r2SCAN on r2SCAN+rVV10 geometries run on freestanding HfO2 membrane with (110) faces and 6 cation layers, derived from the tetragonal P42/nmc polymorph, orientation given for a 3.6 × 3.6 × 5.2 Å bulk cell, each surface carrying 1 adsorbed HCl per 26 Å² (remark: not checked against measurements; the film left that phase as it relaxed, and what it became depends on the search; the bare film was held to its symmetry) finished: ΔE per adsorbed HCl with respect to the clean film (negative when adsorption is favored) = -3.069 eV
one-shot HSE06 on r2SCAN+rVV10 orbitals and geometries run on a free-standing (111) film of 5 cation layers cut from polar orthorhombic (Pca21) Hf0.5Zr0.5O2, polar axis c, Hf and Zr in alternate planes, with 4 H2O taken up on each face per 45 Å² cell (remark: the same calculation in r2SCAN+rVV10 missed its lab check; includes the effect of the field from its faces' net charge) finished: ΔE per adsorbed H2O with respect to the clean film (negative when adsorption is favored) = -0.991 eV